We ran HSE06 hybrid DFT on ScHfZnIn in P4mm and found that its electronic density of states near the Fermi level (within about 0.2 eV) is 0.539 states/eV per atom and its mean carrier speed at the Fermi energy is 2.851 10⁵ m/s. When MoRhCu in Imm2 is calculated with DFT (PBEsol), the electronic density of states near the Fermi level (within about 0.2 eV) is 0.655 states/eV per atom, the mean carrier speed at the Fermi energy is 4.385 10⁵ m/s, the G_VRH is 110.8 GPa, the Young's modulus (Voigt–Reuss–Hill average) is 290.8 GPa, the direction-averaged ωp is 5.369 eV and the ρ × λ (directional average) is 8.870 10⁻¹⁶ Ω m². When MgScRu in P6̄2m is calculated with vdW-DF3-opt1 (remark: doubtful), the electronic density of states near the Fermi level (within about 0.2 eV) is 0.522 states/eV per atom. We ran r²SCAN+SOC on HfTa₂VC₂ in Pm (on the lattice of TiTa2VC2) and found that its electronic density of states near the Fermi level (within about 0.2 eV) is 0.338 states/eV per atom. When Ge₃S₄Te₂ in P3̄m1 (on the lattice of Hf3S4Te2) is calculated with LDA (VWN), the electronic density of states near the Fermi level (within about 0.2 eV) is 0.677 states/eV per atom. When Zr₂Ti₂BiSb in I4mm is calculated with DFT (PBEsol), the electronic density of states near the Fermi level (within about 0.2 eV) is 0.651 states/eV per atom, the G_VRH is 41.92 GPa, the Young's modulus (Voigt–Reuss–Hill average) is 112.6 GPa, the elastic stiffness c11 is 157.2 GPa, the elastic stiffness c12 is 99.89 GPa and the elastic stiffness c13 is 93.98 GPa. When YMo₂B₆ in P6/mmm (on the lattice of YNb2B6) is calculated with DFT (PBEsol), the electronic density of states near the Fermi level (within about 0.2 eV) is 0.509 states/eV per atom. We ran r2SCAN meta-GGA on Sc₂N in P6₃mc and found that its electronic density of states near the Fermi level (within about 0.2 eV) is 0.706 states/eV per atom. When Ag₂LaAs₂ in P3̄m1 is calculated with r²SCAN+SOC, the electronic density of states near the Fermi level (within about 0.2 eV) is 0.584 states/eV per atom. We ran OFR2 on YCuAl in P6̄2m and found that its electronic density of states near the Fermi level (within about 0.2 eV) is 0.497 states/eV per atom. We ran DFT (PBEsol) on V2Mn3 in I4/mmm and found that its electronic density of states near the Fermi level (within about 0.2 eV) is 1.073 states/eV per atom, its G_VRH is 121.3 GPa, its Young's modulus (Voigt–Reuss–Hill average) is 316.5 GPa, its elastic stiffness c11 is 492.1 GPa, its elastic stiffness c12 is 162.5 GPa and its elastic stiffness c13 is 157.3 GPa. When Fe2In3 in P-3m1 is calculated with DFT (PBEsol), the electronic density of states near the Fermi level (within about 0.2 eV) is 0.549 states/eV per atom, the spin polarization near EF is -47.63 %, the G_VRH is 32.33 GPa, the Young's modulus (Voigt–Reuss–Hill average) is 86.92 GPa, the elastic stiffness c11 is 135.0 GPa and the elastic stiffness c12 is 100.6 GPa.